Calculated properties

Crystal  Space group  System  Theory  Remark  Result
(103)[010] symmetric tilt grain boundary in C11b MoSi2  -  extension normal to the interface at 0 K, in-plane cell vectors frozen, 36-site bicrystal, minimum width 3.2 Å, interfaces 12 Å apart, 450 eV kinetic energy cutoff, strain relative to the solute-free bicrystal length, tensile stress positive  RPBE  -  normal stress at 14.25% strain 30.6 GPa
transition state of the gas-phase protolysis Rh(CH2CHCHCH2)Cp + CH3OH → Rh(CH2CHCHCH2)(CH3O) + CpH  -  on the singlet surface  ωB97X-D3(BJ)  -  r(Rh–C) for the bond being broken 2.34 Å; bond order (Mayer) of the Rh–C bond undergoing cleavage 0.82; r(H–O) for the bond being broken 1.28 Å; bond order (Mayer) of the H–O bond undergoing cleavage 0.34; Rh-O distance (forming bond) 2.02 Å; Mayer bond order of the incipient Rh···O bond 0.39
ZnInGaO4  R3m  Be on Ga's site, ordered model, charge +1, no free-carrier scattering, averaged over directions  PBEsol (partly with r2SCAN force constants) + T-matrix and Boltzmann transport  the same calculation in r2SCAN missed its lab check on dopants that give free carriers; the defect's scattering is probably a little low; the real, disordered material conducts heat much less well  phononic thermal conductivity at 300 K with 1 × 10¹⁷ defects per cubic centimeter 22.7 W/mK; lattice thermal conductivity (LTC) with 1 × 10^18 defects/cm^3 at T = 300 K 22.6 W/mK; lattice thermal conductivity at 300 K for a defect concentration of 1 × 10¹⁹ cm⁻³ 21.7 W/mK; lattice thermal conductivity κL (300 K, 1e20 defects/cm³) 17.3 W/mK; lattice thermal conductivity at 300 K for a defect concentration of 1 × 10²¹ cm⁻³ 10.0 W/mK
free-standing ZrO2 slab (parent phase: polar orthorhombic Pca21, orientation: (111), cation layers: 6)  -  polar axis c, 1 OH⁻ on the positive face and 1 H⁺ on the negative face, with 2 La for Zr and 1 O vacancy per 46 Å² cell, dopants in the outermost cation layer at the negative face  one-shot HSE06 on r2SCAN+rVV10 orbitals and geometries  the same calculation in r2SCAN+rVV10 missed its lab check; includes a lasting rearrangement of the host; the doped film is only metastable with the dopants in the middle  segregation energy relative to the film center (negative if favorable) -1.031 eV per La
pristine TiN(100) after an uptake of 5.6 H atoms nm⁻²  -  recoil ejection of TiH from the surface, whole TiH group kicked away from the surface along its normal, ligands shared with neighbours included, 4 Ti-N and 3 H-Ti surface bonds, Ti 2.37 Å below the topmost atom, 0.71 nm² slab cell at 0 K  DFT (r2SCAN)  -  mean d_Ti-N to the surface prior to the kick 2.06 Å; mean d_H-Ti to the surface prior to the kick 2.13 Å; Ti-H interatomic distance within the group, before the kick 2.04 Å; Σq_Bader of the group before the kick 1.00 e; pre-recoil Bader charge QB of the Ti that receives the kick 1.68 e; mean Bader charge ⟨q_N⟩ of its bonding partners before the recoil -1.73 e
dimerized Si0.5Ge0.5(100) (2×1) with one H adsorbed on every dimer atom  -  recoil ejection of SiH from the surface, kick 50° from the outward normal at a random open azimuth to the group SiH as a whole, which has 3 Si-Ge bonds to the surface and whose Si lies 1.47 Å below the highest atom, 1.22 nm² cell at 0 K, one trajectory after a recoil of 8.626 eV  r2SCAN molecular dynamics  -  PE gain (t = 10.83 fs) 1.85 eV; PE gain (t = 23.6 fs) 4.36 eV; PE gain (t = 40.92 fs) 4.79 eV; PE gain (t = 62.96 fs) 5.88 eV; PE gain (t = 86.08 fs) 5.88 eV; PE gain (t = 110.96 fs) 6.19 eV
amorphous In-Ga-Zn oxide (In:Ga:Zn = 10:1:1)  -  O atom (bonded to 3 In; 3.88 Å from the defect) at interstitial H (charge -1; as a hydroxyl; nearest metals In at 2.6 Å, In at 2.6 Å, In at 2.7 Å, In at 2.8 Å and In at 3.1 Å)  DFT (r2SCAN)  such values missed their lab check; a learned potential made the glass; it may ionize in a larger cell; metals trap two of the electrons, and in HSE06 such forms are almost never as stable as charge +1  ¹⁷O quadrupole coupling constant (C_Q) 4.71 MHz; asymmetry ηQ of the quadrupole coupling tensor 0.15
gas-phase dissociative ionization e⁻ + ZrCl3(hmds) → ZrCl2(hmds)⁺ (rearranged) + Cl + 2 e⁻  -  hmds: bis(trimethylsilyl)amido  PBE0-D3(BJ)//ωB97X-D3(BJ)  not checked against measurements  minimum energy thermochemically required for the reaction at 0 K 10.48 eV
4H-SiC  P63mc  Mg on Si's site next to Mg on Si's site, 4H polytype, charge -1, spin 3/2, on the hexagonal site of Si and the quasi-cubic site of Si, about C1 symmetry  PBEsol on HSE06 geometries  such values missed their lab check; not corrected for spin contamination; values under 150 MHz may be the supercell's  ZFS parameter D (spin-spin only) 609 MHz; magnitude of the transverse zero-field splitting from dipolar spin-spin coupling alone 113 MHz
cleavage of the Sn–O bond by aqueous F⁻ in the Sn(OH)3-OSn(OH)3 cluster model of SnO2  -  6 additional explicit waters, etchant concentration 1 mol/L, via initial coordination of the entering group to the metal  ωB97M-V/SMD//B3LYP-D4  this method missed its lab check; the change with temperature is unreliable; rough, as its top isn't a saddle; the metal has fewer neighbors than in many solids, so may react far more easily than its film; the metal may hold too few waters; ωB97M-V's barriers on metals are below measured ones; forms with a further bridge, which can be much lower, were left out  activation free energy at 80 °C (largest rise from the reactants or any earlier minimum) 45.5 kJ mol⁻¹; log10 of the per-bond transition state theory rate in s⁻¹ at 80 °C in 1 M etchant 6.1
TiSi2  Cmcm  Pt migration by the vacancy mechanism, on Si's site, paired with a vacancy of Si, axes a < c < b  DFT (r2SCAN)  -  Q_Bader(Pt), lowest-energy state -1.49 e; Pt magnetic moment in the lowest-energy configuration 0 μB; relaxation volume in the lowest-energy state -0.2 Å^3; shortest Pt-Si distance in the lowest-energy state 2.47 Å; shortest Pt-Ti distance in the lowest-energy state 2.69 Å
gaseous Cr(CO)5(NH3)  -  name: amminepentacarbonylchromium  G0W0@ωB97X-D3(BJ)//ωB97X-D3(BJ)  not checked against measurements  negative of the energy of occupied level 1 relative to vacuum, counted from the highest, degenerate levels grouped 7.3 eV; negative of the energy of occupied level 2 relative to vacuum, counted from the highest, degenerate levels grouped 7.7 eV; negative of the energy of occupied level 3 relative to vacuum, counted from the highest, degenerate levels grouped 13.0 eV; negative of the energy of occupied level 4 relative to vacuum, counted from the highest, degenerate levels grouped 13.5 eV; negative of the energy of occupied level 5 relative to vacuum, counted from the highest, degenerate levels grouped 13.6 eV; negative of the energy of occupied level 6 relative to vacuum, counted from the highest, degenerate levels grouped 14.1 eV
diamond-cubic Ge  -  complex of a substitutional C impurity and a substitutional N impurity, at the measured lattice, charge 0, spin 1/2, about C3v symmetry, nucleus: N with 3 Ge at 1.94 to 1.95 Å, part of the defect, 3.61 Å from the atom with the most spin  hybrid DFT (HSE06)  -  smallest-magnitude principal value of the ¹⁴N hyperfine tensor 3.60 MHz; intermediate-magnitude principal value of the ¹⁴N hyperfine tensor 3.60 MHz; largest-magnitude principal value of the ¹⁴N hyperfine tensor 4.53 MHz; core contribution to A_iso(¹⁴N) -0.18 MHz
pre-reactive complex for gas-phase ligand exchange between AlH2(CH3) and BH3 to form AlH3 and BH2CH3  -  spin multiplicity 1  ωB97X-D3(BJ)  -  molar entropy at 298 K and 1 bar referenced to the isolated reactants -144.1 J/(mol K); additional inter-reactant Al–B bond distance 2.17 Å; Al–B Mayer BO (additional inter-reactant bond) 0.38; additional inter-reactant H–B bond distance 1.28 Å; H–B Mayer BO (additional inter-reactant bond) 0.54; net charge of the first reactant fragment from Hirshfeld population analysis 0.20 e
A-type La2O3  -  Co substituting for La, charge +2, spin 3, about Cs symmetry, nucleus: O with 1 Co at 1.84 Å and 3 La at 2.40 Å, 1.84 Å from the atom with the most spin  r2SCAN on HSE06 geometries  a lower, rearranged state exists  ¹⁷O quadrupolar coupling constant CQ -3.18 MHz; spin density integrated over the atom's Voronoi cell 0.343 electrons
a-In–Ga–Zn–O with cation ratio In:Ga:Zn = 2:3:1  -  Ga atom (bonded to 4 O at 1.81 to 1.87 Å) (the higher in coupling of 2 such), quenched, defect-free, sample ID 4  r2SCAN with semicore states  such values missed their lab check; a learned potential made the glass  ⁷¹Ga QCC (C_Q) 20.9 MHz